Simulation summary

Within GGA-PBE, GaAlAsSb in R3m, no. 160 (remark: without LO-TO splitting) is found to have a highest-frequency Γ mode without LO–TO splitting of 343 cm⁻¹. Within HSE06@PBE, YCl3 in P63/m is found to have a calculated bandgap of 5.45 eV. Within GGA-PBE, pyrochlore AgTaO3 (ε_biax = +2.4% in the (110) plane, all other strains zero) (remark: doubtful) is found to have a hole effective mass (harmonic mean over directions) of 1.111 m_0. InRuSn4 in I4/mcm was studied in r2SCAN meta-GGA (remark: without LO-TO splitting), where its highest-frequency Γ mode without LO–TO splitting equals 163 cm⁻¹.